Simulation summary

r2SCAN predicts that an O atom (bonded to 3 In; 3.01 Å from the defect) at interstitial H (charge +1; as a hydroxyl; nearest metals Zn at 2.4 Å, Ga at 2.4 Å, In at 2.6 Å, In at 2.6 Å and In at 2.7 Å) in In-Ga-Zn oxide (amorphous, 1:2:1 metal atomic ratio) (remark: such values missed their lab check; a learned potential made the glass) has a ¹⁷O NMR quadrupolar coupling parameter C_Q of 5.10 MHz and a η (EFG) of 0.71. harmonic transition-state theory on rev-vdW-DF2 gives bond scission in CH3C(CH3)CH3* giving CH3C(CH2)CH3* + H* on Si-terminated tetragonal WSi2(112) after adsorption of an additional 14.5 Si atoms nm⁻² (lateral cell area: 1.24 nm²) (remark: this method missed its lab check on clean surfaces' barriers; the surface itself rearranges; the layer rearranges into a lower form than its reference; an adsorbed state may be short-lived; the search may have missed a lower arrangement of the layer) a lg(k_fwd/s⁻¹) at 200 °C of -4.0, a lg(k_fwd/s⁻¹) at 300 °C of -1.0 and a lg(k_fwd/s⁻¹) at 400 °C of 1.1. PBEsol predicts that a free-standing 1.13 nm thick (111) film of Pt in Fm-3m (5 layers of atoms, upper face decorated with ordered chlorine adatoms (7.5 nm⁻²), J ∥ [1-21], T = 300 K) (remark: not checked against measurements; the adsorbed atoms are so close that they probably repel and overlap) has a width-normalised ballistic conductance for a chemical potential shift of -0.2 eV of 22.8 G₀/nm, a width-normalised ballistic conductance for a chemical potential shift of -0.1 eV of 23.4 G₀/nm, a width-normalised ballistic conductance for a chemical potential shift of +0.1 eV of 19.4 G₀/nm and a width-normalised ballistic conductance for a chemical potential shift of +0.2 eV of 17.5 G₀/nm. PW6B95-D3(BJ)//ωB97X-D3(BJ) predicts that IrCl(CO)3 + SiH3 → Ir(CO)3 + SiH3Cl (abstraction, gas phase) (remark: the same calculation in ωB97M-V missed its lab check on transition metals' reaction enthalpies; strong spin-orbit coupling is left out) has a H(products) − H(reactants) at 298 K of -71.5 kJ/mol. HSE06 gives the Al-vacancy pair (Al_Hf–V_O) in o-HfO2 in Pca2_1 (charge 0, spin 1/2, on the O site with 4 Hf at a mean 2.18 Å, about C1 symmetry, nucleus: Al with 6 O at 1.91 to 2.12 Å, part of the defect, 3.77 Å from the atom with the most spin) (remark: the electron may be partly the host's own; the isotropic part lacks core polarization) a smallest-magnitude principal component of A(²⁷Al) of 0.02 MHz, a ²⁷Al principal hyperfine constant Aii (middle in magnitude) of -1.10 MHz and a ²⁷Al principal hyperfine constant Aii (largest in magnitude) of -1.20 MHz. rev-vdW-DF2 with HSE06 band edges predicts that vanadium incorporated on the Al sublattice in ordered Ga0.25Al0.75P in P-43m (ordered compound, μi set to the pure elements) (remark: not checked against measurements) has a defect formation energy at mid-gap of 1.74 eV and a ground-state defect charge for EF − EV = Eg/2 of 0.00 e. LDA gives layered hexagonal AlN held planar, containing substitutional oxygen on 6.25% of anion sites compensated by vacancies on 2.08% of cation sites (clamped to the wurtzite phase's (0001) plane at -2% biaxial strain, Al47N45O3 cell) (remark: not checked against measurements) a total energy difference with respect to the wurtzite-phase film of 537.8 meV per formula unit. r2SCAN predicts that the As_Ga point defect near the Al2O3/As-terminated GaAs(001) heterointerface (GaAs side of interface 2, 2.5 Å in, lower (001) face of GaAs with As termination against Al2O3, 4 As first neighbours) (remark: one site in one model; shallow levels aren't counted) has a thermodynamically stable charge state for all Fermi levels in the GaAs gap of 0.00 e.